Simulation summary

According to rev-vdW-DF2, PbGeAs₂ [R3m] has a lowest optical phonon at the zone centre (negative if imaginary) of 33.65 cm⁻¹. According to PBE, SnNiAs₂ [R3m] (+2% uniaxial strain along [11-20]) has a lattice constant a of 3.978 Å, a lattice constant c of 20.36 Å, a density of 5.756 g/cm³, a mean distance to the nearest neighbour of 2.410 Å, a shortest distance from Ni to its first shell of neighbours of 2.315 Å and a longest distance from Ni to its first shell of neighbours of 2.361 Å. At the LDA level, Ga2PAs [P-4m2] (on the lattice of Al2PAs) shows an elastic constant C33 of 125.3 GPa, an elastic constant C44 of 62.97 GPa, a Poisson's ratio (Hill average) of 0.234, a longitudinal speed of sound in a polycrystal of 5.488 km/s, a transverse speed of sound in a polycrystal of 3.233 km/s and an elastic Debye temperature of 385.9 K. At the PBE level, ScCr4P2 [P42/mnm] shows a net magnetic moment of 0.00 μB per atom.